Task: estimate the r2SCAN molecular dynamics result for the recoil ejection of Ti from the surface of clean TiN(100) after replacing N with 2 O at 5.6 nm⁻² (kick along the outward normal to the Ti atom, which has 1 Ti-N and 4 Ti-O bonds to the surface and is outermost, 0.71 nm² cell at 0 K, one trajectory after a recoil of 14.67 eV).
Answer: force pulling the Ti back (at 7.14 fs) 3.46 eV/Å, force pulling the Ti back (at 14.86 fs) 6.84 eV/Å, force pulling the Ti back (at 22.29 fs) 6.48 eV/Å, force pulling the Ti back (at 33.24 fs) 3.46 eV/Å, force pulling the Ti back (at 46.69 fs) 2.35 eV/Å and force pulling the Ti back (at 59.98 fs) 1.80 eV/Å